* amorphous InGaZnO₄, Zn atom (bonded to 4 O; 3.41 Å from the defect) at an O vacancy holding two H (charge 0; as two H on metals; the missing O was bonded to 2 In, 1 Ga and 1 Zn; nearest metals Ga at 2.1 Å, In at 2.2 Å, Zn at 2.3 Å, In at 2.5 Å and Zn at 3.2 Å): LAK on r2SCAN geometries (remark: such values missed their lab check; a learned potential made the glass; the sign means little, as η is near 1) ⁶⁷Zn C_Q -22.7 MHz